DFT results

BaTm2O4 (Pnma); DFT-r2SCAN; position of the hole polaron level relative to the valence band edge: 1.47 eV; self-trapping energy of the hole polaron: 0.44 eV